We ran DFT (PBEsol) on the (100) surface of CaAuBi2 [I4/mmm] (11.7 Å film) and found that its mean density of states in a window of roughly ±0.2 eV centred on EF is 0.482 states/eV per atom.